Calculated properties

crystal & symmetry & case & theory & remark & result & experimental value \\
\hline
ZrSn$_{2}$S$_{6}$ & P$\bar{3}$1c & - & r2SCAN+D3(BJ) & - & cell volume per atom 23.2 Å³/atom & - \\
ICl3 & P-1 & - & vdW-DF-cx & doubtful: it includes the strain energy of another functional's geometry & formation energy from the elements -0.45 eV per atom & formation enthalpy -88.5 kJ/mol (298 K) \\
Ti$_{3}$S$_{3}$Se$_{2}$Te & P3m1 & - & HSE06+D3(BJ) & - & average DOS within approximately ±0.2 eV of the Fermi level 0.146 states/eV per atom & - \\
Co3Pt2Ni3 & R-3m & - & MACE-MPA-0 (machine-learned potential) & - & elastic stiffness constant C$_{11}$ 312.5 GPa; elastic stiffness constant C$_{12}$ 179.7 GPa; elastic stiffness constant C$_{13}$ 129.5 GPa; elastic stiffness constant C$_{33}$ 340.5 GPa; elastic stiffness constant C$_{44}$ 10.69 GPa & - \\
TaW6Cu & P4/mmm & - & EAM (force field) & - & cell volume per atom 15.9 Å³/atom & - \\
Cd$_{2}$Zn$_{4}$S$_{2}$TeSe$_{3}$ & Cm & -2% [001] uniaxial strain & HSE06 & - & computed direct band gap 1.854 eV; E$_{strain}$ 2.231 meV per atom; uniaxial stress (tension positive) -1.325 GPa & - \\
monoclinic AlNbO4 & C2/m & +0.75% uniaxial strain along [010] & WC & doubtful & directionally averaged hole effective mass (harmonic mean) 3.040 mₑ & - \\
ZrPdGe & Pnma & - & PBEsol & - & formation energy from the elements -0.98 eV per atom & - \\